* copper (Fm3̄m), stretched along [111] with all other stress components relaxed to a constant 8 GPa hydrostatic pressure, stress and strain in excess of their hydrostatic values: r²SCAN (remark: past the first instability in r2SCAN) true tensile stress (at 12.5% tensile strain) 25.0 GPa, true tensile stress (at 15% tensile strain) 27.7 GPa, true tensile stress (at 17.5% tensile strain) 29.5 GPa, true tensile stress (at 20% tensile strain) 30.6 GPa, true tensile stress (at 22.5% tensile strain) 31.4 GPa, true tensile stress (at 25% tensile strain) 31.6 GPa
* germanium telluride (R3m), polar rhombohedral structure, in tension along [10-10], other stresses relaxed: RPBE (remark: past the peak, where the crystal may have given way) true tensile stress (at 2.8% tensile strain) 0.85 GPa
* titanium nitride (Fm3̄m), under [111] uniaxial tensile stress: RPBE true tensile stress (at 15% tensile strain) 53.4 GPa
* Si (Fd-3m), ordered alloy with Ga on 1 of 16 Si sites, neutral Si15Ga cell of symmetry F-43m, in tension along [111], other stresses relaxed: RPBE true tensile stress (at 15% tensile strain) 16.8 GPa, true tensile stress (at 17.5% tensile strain) 17.6 GPa, true tensile stress (at 18.6% tensile strain) 17.6 GPa, true tensile stress (at 20% tensile strain) 17.6 GPa, true tensile stress (at 22.5% tensile strain) 16.6 GPa